Crystal  Symmetry  System  Functional  Remark  Result
orthorhombic LiLa$_{2}$O$_{3}$H (010)  Immm, orthorhombic  t$_{film}$ = 7.5 Å  HSE06  -  electron affinity χ 1.13 eV
anti-bixbyite trimagnesium dinitride  -  $\mathrm{Pd_{Mg}}$, 1/24 substitution  rev-vdW-DF2  doubtful: it includes the strain energy of another functional's geometry  substitutional energy 3.63 eV
rhombohedral Pb$_{4}$SnS$_{5}$ (11$\bar{2}$0)  R$\bar{3}$m, rhombohedral  t$_{film}$ = 4.2 Å  r2SCAN  -  ionization potential (IP) 4.81 eV
Pt2Cu3  C2/m  neutral B interstitial, 30-atom cell  r2SCAN+D3(BJ)-ATM  -  average DOS within approximately ±0.4 eV of the Fermi level 0.489 states/eV per atom
rhombohedral MgPb$_{3}$Se$_{2}$Te$_{2}$  R3m, rhombohedral  $\mathrm{Pb_{Te}}^{0}$ (next to 6 Pb), 32 atoms per supercell  HSE06  doubtful: the moment doesn't fit the electron count, so bands are partly filled on this k-mesh  calculated widest DOS gap near the Fermi level E$_{F}$ 0.228 eV; calculated energy separation between the highest filled and lowest empty states 0.000 eV; net μ$_{spin}$ per cell 1.752 μB; maximum local spin moment 0.527 μB
tetragonal CaIrSn$_{3}$  I4mm, tetragonal  -  WC  -  average DOS within approximately ±0.2 eV of the Fermi level 0.374 states/eV per atom
Na₂InBiI₆  R3  neutral In-on-Na antisite defect (site 1 of 2), 40-atom cell  r2SCAN  -  mean outward NN displacement Δr around the defect 0.210 angstrom; largest displacement of a host atom 0.341 angstrom
Mg3PtAl3Ge2  P-62m  Si substituting for Ge, 1 in 6  HSE06  -  substitutional energy 0.25 eV
trigonal ordered NiSe$_{0.5}$S$_{1.5}$  P$\bar{3}$m1, trigonal  -  rVV10  -  formation energy from the elements -0.35 eV/atom
orthorhombic MgSc$_{3}$Pt$_{2}$  Pmc2$_{1}$, orthorhombic  $\mathrm{Mg_{Pt}}^{0}$ (next to 4 Mg and 5 Sc), 24 atoms per supercell  HSE03  -  average DOS within approximately ±0.4 eV of the Fermi level 0.645 states/eV per atom
monoclinic GaAl$_{4}$P$_{4}$As (010)  Cm, monoclinic  t$_{film}$ = 3.9 Å  WC  -  ionization potential (IP) 5.73 eV
Rb2Au2SeTe  Amm2  (010) surface, 7.0 Å film  PBEsol  doubtful: the cells may differ in a second way, such as a distortion that only some of them made, so their differences needn't come from the stated change  E$_{surf}$ 0.14 J m-2
La2PdAl2  C2/m  (110) surface, 8.4 Å film  OFR2  -  average DOS within approximately ±0.2 eV of the Fermi level 0.817 states/eV per atom
triclinic In$_{6}$AlGaSe$_{6}$S$_{2}$  P1, triclinic  -  HSE06+D3  -  calculated E$_{gap}$ 1.60 eV
tetragonal Mn$_{3}$Si$_{4}$  I4/mmm, tetragonal  $\mathrm{In_{Si}}$ (next to 8 Mn and 6 Si), 1/20 substitution  PBEsol  -  substitutional energy 2.47 eV
Ti2NbZn  I4/mmm  neutral N interstitial, 36-atom cell, from the pure elements  MACE-MPA-0 (machine-learned potential)  -  energy of formation -2.58 eV
Cu2Cr3SbSe8  R-3m  neutral O interstitial, 28-atom cell, from the pure elements  r2SCAN  doubtful: it includes the strain energy of another functional's geometry  energy of formation -0.10 eV
orthorhombic Ca$_{3}$InGa (001)  Cmcm, orthorhombic  t$_{film}$ = 5.3 Å  MACE-MPA-0 (machine-learned potential)  -  E$_{surf}$ 0.52 J m-2
BaTaNO2  Imma  -  MACE-MPA-0 (machine-learned potential)  -  formation energy from the elements -2.48 eV/atom
rhombohedral double perovskite Ba$_{2}$BiTaO$_{6}$  -  $\mathrm{Sr_{Ta}}$, 1/4 substitution  r2SCAN  -  substitutional energy 6.61 eV
beta-Ti3Au  Pm-3n  Cr substituting for Au, 1 in 8  r2SCAN+rVV10  -  average DOS within approximately ±0.4 eV of the Fermi level 1.139 states/eV per atom
orthorhombic Sc$_{4}$In$_{2}$AlN$_{7}$  Imm2, orthorhombic  $\mathrm{v_{N}}^{0}$ (site 1 of 7), 28-atom supercell, referenced to the pure elements  PBEsol  -  energy of formation 2.87 eV
WAl4  P1  Co substituting for Al (site 5 of 7), 1 in 24  AM05  -  average DOS within approximately ±0.4 eV of the Fermi level 0.430 states/eV per atom
tetragonal ordered Ag$_{2}$Te$_{0.5}$Se$_{2.5}$ (110)  I4/m, tetragonal  t$_{film}$ = 6.2 Å  HSE06  -  work function φ 5.53 eV